Computed values

Hf₂Zr₃N₅ (C2/m) by PET-OMat-S (machine-learned potential) → bulk modulus 242 GPa
rock-salt LaTe by PBEsol → elastic constant C44 7.75 GPa, Poisson's ratio (Hill average) 0.335
Co₄NiSi₁₀ (I4/mmm), -3% biaxial strain in the (110) plane by PET-OMat-S (machine-learned potential) → volume 12.6 Å³/atom
MnCoNi₆ (Pmm2), +1.5% uniaxial strain along [001] by PBE → magnetic moment 1.09 μB/atom